Simulation summary

| Compound | Symmetry | Method | Binding energy of the exciton by the Wannier-Mott model [eV] | Radius of the exciton by the Wannier-Mott model [Å] |
|---|---|---|---|---|
| Na₂TlTaSe₄ | #121 | the Wannier-Mott model (on r²SCAN's masses and permittivity) | 0.150 | 7.8 |
| Zn2NCl | I-42d | the Wannier-Mott model (on r²SCAN's masses and permittivity) | 0.113 | 13.9 |
| CeThO₄ | #123 | the Wannier-Mott model (on r²SCAN's masses and permittivity) | 0.429 | 2.9 |
| barium sulphide (BaS) | #63 | the Wannier-Mott model (on r²SCAN's masses and permittivity) | 0.146 | 10.0 |
| yttrium oxyselenide (Y₂O₂Se) | #164 | the Wannier-Mott model (on r²SCAN's masses and permittivity) | 0.152 | 9.3 |
| double perovskite Ba2ScNbO6 | Fm-3m | the Wannier-Mott model (on r²SCAN's masses and permittivity) | 0.267 | 5.7 |
| KH | Fm-3m | the Wannier-Mott model (on r²SCAN's masses and permittivity) | 0.749 | 3.7 |
| BaTaO2N | Pmc21 | the Wannier-Mott model (on r²SCAN's masses and permittivity) | 0.153 | 7.8 |
| LiNbO3-type zinc metastannate | #161 | the Wannier-Mott model (on r²SCAN's masses and permittivity) | 0.151 | 11.1 |
| monoclinic cadmium(II) hydroxide | - | the Wannier-Mott model (on r²SCAN's masses and permittivity) | 0.420 | 5.3 |
| Ag₂InRhF₈ | #2 | the Wannier-Mott model (on r²SCAN's masses and permittivity) | 0.621 | 3.7 |
| Cs2CaGeCl6 | Fm-3m | the Wannier-Mott model (on r²SCAN's masses and permittivity) | 0.490 | 4.6 |
| calcium orthostannate (Ca₂SnO₄) | #55 | the Wannier-Mott model (on r²SCAN's masses and permittivity) | 0.323 | 6.1 |
| magnesium metagermanate ilmenite | - | the Wannier-Mott model (on r²SCAN's masses and permittivity) | 0.344 | 6.2 |
| NH₄GeBr₃ | #160 | the Wannier-Mott model (on r²SCAN's masses and permittivity) | 0.064 | 25.0 |
| thallous fluoride-I | #129 | the Wannier-Mott model (on r²SCAN's masses and permittivity) | 0.218 | 8.1 |
| tungsten dibromide dioxide (WO₂Br₂) | #9 | the Wannier-Mott model (on r²SCAN's masses and permittivity) | 0.212 | 6.7 |
| Na₂BaH₃I | #107 | the Wannier-Mott model (on r²SCAN's masses and permittivity) | 0.580 | 3.6 |
| BaPtH4 | C2/c | the Wannier-Mott model (on r²SCAN's masses and permittivity) | 0.329 | 4.8 |
| CaSnSiO₅ | #15 | the Wannier-Mott model (on r²SCAN's masses and permittivity) | 0.500 | 4.5 |
| NH₄Cl₃ | #111 | the Wannier-Mott model (on r²SCAN's masses and permittivity) | 0.747 | 3.1 |